DFT results

| compound | symmetry | method | density [g/cm³] | energy above competing phases [meV/atom] | cohesive energy [eV/atom] | expt. |
|---|---|---|---|---|---|---|
| Na2SiO3 | Pnma, #62 | r2SCAN | 2.65 | -46 | 5.11 | Na2SiO3 (amorphous): density = 2.56 g/cm³ |